First-principles data

| Compound | Functional | Remark | Valence offset (film less substrate) [eV] | Conduction offset (film less substrate) [eV] |
|---|---|---|---|---|
| P-4m2 AlGaAs2(100) [zincblende (110)] on Fm-3m Mg2Ge(111) | r²SCAN+rVV10 with HSE06 band edges | - | -0.504 | 0.825 |
| monoclinic HgCdO<sub>2</sub> (100)/cubic antiperovskite Ca<sub>3</sub>PN (100) stack, fit 3 | r²SCAN+rVV10 with HSE06 band edges | - | -1.73 | -1.50 |
| P-3m1 SrZn2As2(0001) on F-43m BeSe(110) | r²SCAN+rVV10 with HSE06 band edges | - | 1.41 | -0.843 |
| SiC (110) (F-43m)/trigonal CaMg<sub>2</sub>N<sub>2</sub> (0001) stack | r²SCAN+rVV10 with HSE06 band edges | - | 0.145 | -0.938 |
| hexagonal AgCoO<sub>2</sub> (0001)/perovskite NdGaO<sub>3</sub> (110) stack | r²SCAN+rVV10 with HSE06 band edges | 4f levels left out | 1.57 | -1.31 |
| cubic ZnS (111)B/rhombohedral SrUO<sub>4</sub> (01-12) stack, fit 3 | r²SCAN+rVV10 with HSE06 band edges | - | 1.05 | 1.10 |
| P2/c MgWO4(010) on P41212 TeO2(101) | r²SCAN+rVV10 with HSE06 band edges | - | -0.284 | 0.404 |
| orthorhombic LaYO<sub>3</sub> (100)/cubic Cs<sub>2</sub>TeCl<sub>6</sub> (110) stack | r²SCAN+rVV10 with HSE06 band edges | - | 0.0117 | 3.18 |
| tetragonal BaTiO<sub>3</sub> (110)/cubic BaSnO<sub>3</sub> (110) stack, fit 2 | r²SCAN+rVV10 with HSE06 band edges | - | 0.315 | 1.02 |
| P3121 Te(10-10) on Fm-3m CaO(100) | r²SCAN+rVV10 with HSE06 band edges | - | 1.57 | -3.33 |
| orthorhombic GeSe (100)/B3 BeTe (110) stack | r²SCAN+rVV10 with HSE06 band edges | - | 0.652 | -0.400 |
| P63/mmc CuScO2(11-22) on F-43m GaAs(110), fit 2 | r²SCAN+rVV10 with HSE06 band edges | - | -1.07 | 1.28 |
| tetragonal MnO<sub>2</sub> (110)/cubic CsCl (110) stack | r²SCAN+rVV10 with HSE06 band edges | - | -0.800 | -5.61 |
| rhombohedral FeBO<sub>3</sub> (0001)/cubic K<sub>2</sub>Pt (111) stack | r²SCAN+rVV10 with HSE06 band edges | - | -2.53 | -0.625 |
| Fm-3m GeTe(100) on P4mm PbTiO3(210) | r²SCAN+rVV10 with HSE06 band edges | - | 2.54 | -0.0385 |
| cubic CdS (110)/cubic ZnTe (110) stack | r²SCAN+rVV10 with HSE06 band edges | - | -1.27 | -1.20 |
| F-43m InAs(110) on Fm-3m PbSe(110), fit 3 | r²SCAN+rVV10 with HSE06 band edges | - | 0.0395 | 0.0196 |
| P21/c La2SiO5(10-1) on I4/mmm Sr4As2O(001) | r²SCAN+rVV10 with HSE06 band edges | - | -3.28 | 1.22 |
| tetragonal LaCuOSe (100)/tetragonal CuBSe<sub>2</sub> (110) stack | r²SCAN+rVV10 with HSE06 band edges | - | 0.783 | 1.06 |
| P4/nmm LaOF(001) on P-4m2 AlInAs2(001) [zincblende (100)], fit 3 | r²SCAN+rVV10 with HSE06 band edges | - | -2.85 | 2.14 |
| Fm-3m PbSe(100) on F-43m ZnTe(100), fit 2 | r²SCAN+rVV10 with HSE06 band edges | - | -0.00166 | -1.72 |
| rhombohedral MgCN<sub>2</sub> (11-20)/triclinic CaGe<sub>2</sub>O<sub>5</sub> (10-1) stack, fit 2 | r²SCAN+rVV10 with HSE06 band edges | - | 1.92 | 2.27 |
| tetragonal BaMoO<sub>4</sub> (112)/rhombohedral Sb<sub>2</sub>TeSe<sub>2</sub> (0001) stack | r²SCAN+rVV10 with HSE06 band edges | - | -2.97 | 2.05 |
| cubic PbS (100)/cubic InP (100) stack | r²SCAN+rVV10 with HSE06 band edges | - | 0.232 | -0.707 |